{"compound": "CoIn", "space_group": "#191", "method": "revTPSS", "formation energy [eV atom⁻¹]": 0.1}
{"compound": "HgZnSeS", "space_group": "#160", "method": "MPB, on r²SCAN+rVV10 with the gap of HSE06", "smallest distance between the centers of two waveguides for 1550 nm light [nm]": 1391}
{"compound": "Cu2Mg(PO4)2", "space_group": "P21/c", "method": "r²SCAN+U", "formation energy [eV atom⁻¹]": -2.2}
{"compound": "YHg₃", "space_group": "#194", "method": "DFT-r2SCAN", "shear modulus of elasticity [GPa]": 18, "Young's modulus E [GPa]": 50}
{"compound": "olivine-type Ca₂SiSe₄", "method": "r²SCAN+rVV10", "net magnetic moment μ [μ_B/atom]": 0.0}
{"compound": "ordered ZrIn₀.₈Al₀.₂", "space_group": "#123", "method": "DFT-r2SCAN", "B0 [GPa]": 102}
{"compound": "Sc₂Rh₃Zn", "space_group": "#164", "method": "DFT-r2SCAN", "formation energy [eV atom⁻¹]": -0.9}
{"compound": "Mg2Ni2Ge", "space_group": "Immm", "method": "DFT-r2SCAN", "majority-minus-minority spin polarisation of the current [%]": 0.00, "minimum plasma energy ħω_p over all directions [eV]": 3.25, "maximum plasma frequency over all directions [eV]": 8.02, "ρλ figure of merit [10⁻¹⁶ Ω m²]": 12.7, "minimum ρλ over the transport axes [10⁻¹⁶ Ω m²]": 6.3, "resistivity–mean free path product along the least favorable axis [10⁻¹⁶ Ω m²]": 27.5}